Calculated properties

DFT-r2SCAN run on Cu2Au13 (space group P-1) finished: B0 = 154 GPa
r²SCAN+rVV10 run on Rb2ThO3 (space group C2/m) finished: elastic shear modulus = 29 GPa, modulus of elasticity = 75 GPa
DFT-r2SCAN run on La7Mg5Hf3TaO24 (space group P1), (111) slab finished: surface formation energy = 1.40 J/m2
DFT-r2SCAN run on Os3As2S4 (space group P21) finished: elastic shear modulus = 121 GPa, modulus of elasticity = 296 GPa
band alignment (HSE06, as a correction to r²SCAN) run on SrHfGeO5 (space group C2/c), (100) slab, against: GaN finished: HSE06 CBO vs. GaN = 1.15 eV, valence-band discontinuity ΔEv seen by holes from GaN (HSE06 hybrid functional) = 1.12 eV, minimum band offset relative to GaN (HSE06) = 1.12 eV
DFT-r2SCAN run on Ag2Ga3AlO6(OH)2 (space group Pm) finished: magnetic moment per atom = 0.00 μ_B/atom
DFT-HSE06 run on TiTa2O7 (space group P-1) finished: magnetic moment per atom = 0.00 μ_B/atom
r²SCAN+rVV10 run on SrZnSbF (space group P4/nmm) finished: magnetic moment per atom = 0.00 μ_B/atom
DFT-HSE06 run on Cr2Si9C9P4 (space group P3m1) finished: magnetic moment per atom = 0.00 μ_B/atom
DFT-r2SCAN run on TiRh2Ga2 (space group P-3m1) finished: B0 = 165 GPa
DFT-HSE06 run on La3AsTe3 (space group Pnma) finished: calculated band gap Eg = 0.58 eV
r²SCAN+rVV10 run on SbTe2 (space group C2/m) finished: cell volume per atom = 34.3 A^3/atom